First-principles data

TmBiCl6 (space group C2) by r2SCAN+rVV10 shifted to the HSE06 gap (remark: 4f levels left out) -> direct absorption onset at α = 1 μm⁻¹ 5.07 eV, calculated onset–gap separation (E_onset − E_gap) 0.04 eV, direct absorption onset at α = 10 μm⁻¹ 5.11 eV, direct absorption coefficient at 589 nm 0.00 per μm, ideal solar cell efficiency for a 0.5 μm thick absorber with direct absorption only 0.0 %